Calculations on an adlayer of OH on Hf/N-terminated HfN(100) (1.03 nm² cell) with RPBE//rev-vdW-DF2 (remark: not checked against measurements; the program warned about an electronic state) yield a mean formation energy per adsorbate (1.0 per nm², against H2O(g) and H2(g)) of -1.50 eV, a mean formation energy per adsorbate (3.9 per nm², against H2O(g) and H2(g)) of -1.56 eV, a mean formation energy per adsorbate (5.8 per nm², against H2O(g) and H2(g)) of -1.53 eV, a mean formation energy per adsorbate (7.8 per nm², against H2O(g) and H2(g)) of -1.53 eV, a mean formation energy per adsorbate (9.7 per nm², against H2O(g) and H2(g)) of -1.49 eV and a mean formation energy per adsorbate (11.7 per nm², against H2O(g) and H2(g)) of -1.32 eV.

Calculations on NH on Si0.5Ge0.5(100)-(2×1):H, one H on every dimer atom (coverage 0.82 per nm², reacted: NH2 (with H from the surface, on Si)) with ωB97M-V//r2SCAN+rVV10 (remark: not checked against measurements; one random arrangement of the alloy; other products may be lower) yield a reactive adsorption energy from the gas (negative if exothermic) of -4.81 eV.

Calculations on near-interface oxygen vacancy in a-HfO2/a-InGaZn4O7 (2.7 Å into the amorphous InGaZn4O7 from interface 1, at a site bonded to 1 Ga + 3 Zn) with TASK (remark: one site in one model; includes a wider rearrangement of the stack; not converged with the cell's size; a lower structure may be missing; the same calculation in HSE06 missed its lab check) yield an effective correlation energy U (charge +1) of -1.69 eV.

Calculations on the gas-phase electron-impact dissociative ionization NbOBr2 + e⁻ → O⁺ + NbBr2 + 2e⁻ with B2GP-PLYP-D3(BJ)//ωB97X-D3(BJ) (remark: not checked against measurements) yield a thermochemical threshold energy at 0 K of 21.19 eV.

Calculations on a C atom (bonded to H, 2 C and Y; one of 12 alike) of intact adsorbed Y(MeCp)3 on α-cristobalite SiO2(101) with 4.9 single silanols per nm² (coverage 0.61 per nm²) with r2SCAN+rVV10 yield a bond length C-H of 1.08 Å, a shortest bond length C-C of 1.41 Å, a longest bond length C-C of 1.42 Å, a bond length C-Y of 2.68 Å and a height above the adsorbate-free surface's top heavy atom of 3.4 Å.

With HSE06 (relaxed in HSE06), we obtain for self-trapped holes (a peroxide at charge +2) in amorphous In-Ga-Zn oxide (In:Ga:Zn = 4:1:1) (on atoms within a few Å of an O site at the top of the valence band, originally bonded to Ga at 1.83 Å, Zn at 1.94 Å, Zn at 2.10 Å, In at 2.17 Å) (remark: a learned potential made the glass; not checked against measurements, and a related check on crystals missed; one site in one model; includes a lasting rearrangement of the glass; a lower form of another sort isn't counted) a transition level below conduction band (+2/+1) of 0.87 eV, a transition level below conduction band (+1/0) of 1.81 eV, a transition level above valence band (+2/+1) of 1.40 eV and a transition level above valence band (+1/0) of 0.46 eV.

Calculations on a surface Ir atom (bonded to 9 Ir, and to O of the adsorbate; 0.1 Å above the adsorbate-free surface's top heavy atom) beside intact adsorbed acetic acid on pristine Ir(111) (coverage 0.98 per nm²) with r2SCAN on r2SCAN+rVV10 geometries yield a Bader charge of Ir (ground state) of 0.15 e and a Bader charge of Ir (with the core hole, counting its charge) of -0.01 e.

With transition-state theory on rev-vdW-DF2//r2SCAN+rVV10, we obtain for the reaction N-H* + Hf(MeCp)2Me2 → N-Hf(MeCp)2Me* + CH4 (Hf(MeCp)2Me2 = dimethylbis(methylcyclopentadienyl)hafnium) at a full inhibitor layer of acetylacetone (enol) (bound by Hacac + NH2* → C5H7O2* + NH3; 3.4 per nm²), less one molecule per cell, on amorphous Si3N4 with 4.3 NH2 and 4.3 NH per nm² (1.16 nm² cell, gas at 10 Pa) (remark: not checked against measurements; a spectator ligand has slipped on or left its metal; its edge-sharing tetrahedra may be unusually reactive; one patch of a glass that a learned potential made; the slab has a lower form; with estimated vibrations) a log10 of the reverse rate constant in s⁻¹ (250 °C) of 6.5.

Calculations on the reaction AsH3(g) → AsH2* + H* (dissociative adsorption; AsH2 goes to the Ga atom and H to the P atom) at two bonded surface atoms (bare Ga and bare P) on bare GaP(110) (1.25 nm² cell) with RPBE//r2SCAN+rVV10 (remark: not checked against measurements) yield an adsorption energy before reaction (negative if bound) of -0.10 eV and a reaction energy (from the separated reactants to the product) of -0.39 eV.

Calculations on a suspended (010)-oriented film, 1.17 nm in thickness, of nickel monosilicide (Pnma) (7 atomic layers, with 3.5 O atoms/nm² adsorbed in an ordered layer on the top face, 300 K, current along [100]) with PBEsol on rescaled r2SCAN geometries (remark: not checked against measurements) yield a ballistic conductance per width (Fermi level shifted by -0.2 eV) of 6.08 G₀/nm, a ballistic conductance per width (Fermi level shifted by -0.1 eV) of 6.92 G₀/nm, a ballistic conductance per width (Fermi level shifted by +0.1 eV) of 7.55 G₀/nm and a ballistic conductance per width (Fermi level shifted by +0.2 eV) of 7.86 G₀/nm.

With HSE06 hybrid DFT, we obtain for Ge_Al-Vac_N in wurtzite aluminum nitride (in its lowest form at each charge) (remark: its two charges lie on unlike sites or axes; not checked against measurements) a transition level above valence band (+1/0) of 3.43 eV, a pressure coefficient of the transition level's height above the valence band (+1/0) of 4 meV/GPa and a pressure coefficient of the transition level's depth below the conduction band (+1/0) of 39 meV/GPa.

With LAK on r2SCAN geometries, we obtain for an In atom (bonded to 6 O; 2.65 Å from the defect) at interstitial H (charge +1; as a hydroxyl; nearest metals In at 2.4 Å, In at 2.7 Å, Zn at 2.8 Å, Ga at 2.8 Å and In at 2.9 Å) in amorphous InGaZnO4 (a-InGaZnO4) (remark: such values missed their lab check, which had only other elements; a learned potential made the glass) a quadrupole coupling C_Q of ¹¹⁵In of 146 MHz.

Calculations on CH3N(CH2)CH2C(CH3)(O)O* → CH3N(CH2)CH2* + CH3C(O)O* on Cu(111) with harmonic transition-state theory on r2SCAN+rVV10//rev-vdW-DF2 (remark: the same calculation in rev-vdW-DF2 missed its lab check on barriers) yield a log10 of the forward rate constant in s⁻¹ (200 °C) of 6.9, a log10 of the forward rate constant in s⁻¹ (300 °C) of 8.2, a log10 of the forward rate constant in s⁻¹ (400 °C) of 9.1 and a log10 of the backward rate constant in s⁻¹ (300 °C, per site at unit coverages) of 2.4.

Calculations on the gas-phase abstraction Ru(acac)2(CO)2 + H → Ru(CH3C(O)CHC(CH2)O)(acac)(CO)2 + H2 (acac: acetylacetonate) with ωB97M-V//ωB97X-D3(BJ) (remark: this method missed its lab check on transition metals' reaction enthalpies) yield a reaction enthalpy at 298 K of -34.8 kJ/mol, a Gibbs energy of reaction at 100 °C and 1 bar of -41.9 kJ/mol, a Gibbs energy of reaction at 200 °C and 1 bar of -44.3 kJ/mol, a Gibbs energy of reaction at 300 °C and 1 bar of -46.8 kJ/mol and a Gibbs energy of reaction at 400 °C and 1 bar of -49.5 kJ/mol.

With BEEF-vdW on rescaled rev-vdW-DF2 geometries, we obtain for Cl in place of one Al atom 2.7 Å below the Al-terminated γ-TiAl(110) surface (indices of the four-atom cell, Cl relaxes off the site) (remark: the same calculation in rev-vdW-DF2 missed its lab check on pure metals) a substitution energy (Cl taken from gaseous HCl minus ½ H2, Al returned to solid Al) of 2.57 eV and a segregation energy (from the like site 5.5 Å deep, negative if this site is favored) of -0.06 eV.

With r2SCAN-D4//PBE0-D3(BJ), we obtain for the gas-phase reaction HfI2 → HfI + I (remark: not checked against measurements; spin-orbit coupling is treated only roughly; the program warned about an electronic state) a bond dissociation enthalpy at 298 K of 383.2 kJ/mol.